Simulation summary

[HSE06] Si3N4 on GaN(1-100), N atom (bonded to 3 Si at 1.76 to 1.80 Å; 1.8 Å into the amorphous Si3N4 from the interface) in a stack (remark: one small model of the interface): ground-state intrinsic atomic orbital charge q_IAO of N = -1.11 e
[HSE06] Si4O5N2 on (001) silicon, N atom (bonded to 3 Si at 1.69 to 1.78 Å; 0.6 Å into the Si from the interface) in a stack (remark: one small model of the interface): ground-state intrinsic atomic orbital charge q_IAO of N = -1.11 e